Calculated properties

SnGe₁₁ [#21], neutral germanium monovacancy (site 2 of 5), 24-atom host supercell / DFT (LDA) / density of states within about 0.4 eV of the Fermi level 0.229 states/eV per atom
TiRh2Si [I4/mmm], neutral Ti-on-Rh antisite, 32-atom cell / r2SCAN+rVV10 / density of states within about 0.4 eV of the Fermi level 0.425 states/eV per atom
NbMoCr₄ [#216] / BLYP / density of states within about 0.4 eV of the Fermi level 1.316 states/eV per atom
TiSi₂C₃ [#44], (100) slab, t_film = 9.4 Å / HSE03 / electron affinity 3.62 eV